First-principles data

formula & system & method & remark & vacuum level at the polarization's positive face minus that at its negative face [eV] \\
\hline
polar o-phase (Pca21) Hf₀.₅Zr₀.₅O₂ (101) film with 8 layers of metal ions and vacuum on both sides & spontaneous polarization along c, Hf/Zr/Hf/Zr plane sequence, 3 H₂O/37 Å² adsorbed on each face, 1 H⁺/37 Å² shifted from the + face to the − face & LDA on r2SCAN+rVV10 geometries & not checked against measurements; sensitive to the arrangement of H & -0.07 \\
polar o-phase (Pca21) HfO₂ (001) film with 2 layers of metal ions and vacuum on both sides & c-axis polarization, 2 H₂O added to each side of the slab, in-plane cell area 26 Å² & LDA on r2SCAN+rVV10 geometries & not checked against measurements; it may have no barrier to the lower form; sensitive to the arrangement of H; only metastable & -0.31 \\